First-principles data

| Compound | Space group | System | experiment | Functional | Remark | γ_surf [J/m^2] |
|---|---|---|---|---|---|---|
| rock-salt InN | Fm-3m | (001) surface, 7.0 Å film | - | PET-OMAD-S (machine-learned potential) | - | 0.83 |
| AuCu2Sn3 | C2/m | (110) facet, 8.2 Å slab | - | PET-OMAD-S (machine-learned potential) | - | 0.86 |
| Ca2SeTe | R3m | (11-20) surface, 9.5 Å film | - | GGA-PBEsol | - | 0.39 |
| eta-AuSn4 | Ccce | (001) facet, 6.7 Å slab | - | PET-OMAD-S (machine-learned potential) | - | 0.56 |
| delafossite LaCuO2 | R-3m | (11-20) surface, 9.6 Å film | - | PET-OMat-S (machine-learned potential) | - | 0.71 |
| TiMo | Cmmm | (100) facet, 6.3 Å slab | - | r²SCAN | doubtful: it includes the strain energy of another functional's geometry | 2.69 |
| face-centered cubic gold | - | (001) facet, 14.6 Å slab | Au (Fm-3m): mean surface energy 1.4 J/m² (solid-vapor) | revPBE | doubtful: it includes the strain energy of another functional's geometry | 1.02 |
| InAl2P2As | Imm2 | (100) facet, 8.0 Å slab | - | GGA-PBEsol | - | 0.79 |
| Pb2TeS | R-3m | (11-20) surface, 8.9 Å film | - | PET-MAD-S 1.6 (machine-learned potential) | - | 0.25 |
| InAlO3 | R3c | (11-20) facet, 5.2 Å slab | - | MACE-MPA-0 (machine-learned potential) | - | 1.12 |
| Si3CGe2 | P3m1 | (11-20) surface, 5.5 Å film | - | GGA-PBEsol | - | 0.80 |
| CdSb4 | P21/c | (001) facet, 4.5 Å slab | - | GGA-PBE | - | 0.26 |